Calculated properties

Compound  System  Method  Remark  Core-level In 3d binding-energy shift (relative to its element's mean in the defect-free film) [eV]
In-Ga-O in the amorphous phase (In:Ga at. ratio 3:1)  In atom (with a share of the trapped electrons; neighbours O at 2.11, 2.15 and 2.17 Å; nearest metal In at 2.71 Å; 2.01 Å from the defect) at an O vacancy with one H 3.7 Å away (charge -1; as H on metal; the missing O was bonded to 2 In and 1 Ga; the metals nearest to the vacant site are In at 2.0 Å, In at 2.0 Å, In at 3.4 Å, In at 3.4 Å and In at 3.5 Å)  r2SCAN ΔSCF  not checked against measurements; a learned potential made the glass; metals trap two of the electrons, and in HSE06 such forms are almost never as stable as charge +1; without the cell's charged background, about 0.2 eV higher per unit of positive charge  -0.13
In-Ga-O in the amorphous phase (In:Ga at. ratio 2:1)  In atom (neighbours O at 2.11, 2.20, 2.38, 2.39, 2.48 and 2.60 Å; H at 1.75 Å; nearest metal In at 3.06 Å; 1.75 Å from the defect) at interstitial H (charge -1; as H on metal; nearest metals In at 1.7 Å, Ga at 2.6 Å, In at 2.8 Å, In at 3.0 Å and In at 3.4 Å)  LAK ΔSCF on r2SCAN geometries  not checked against measurements; a learned potential made the glass; usually not the lowest form at this charge; includes a lasting rearrangement of the glass; without the cell's charged background, about 0.2 eV higher per unit of positive charge  0.09